Simulation summary

Formula; Symmetry; System; Functional; Effective mass of electrons [m0]; experiment
In2O3; C2/m; P = 15 GPa; SCAN+rVV10; 0.18; In2O3 (Ia-3) at ambient pressure: electron mass = 0.3 m_e (crystalline)
PbHOBr; P63mc; -; DFT-r2SCAN; 0.47; -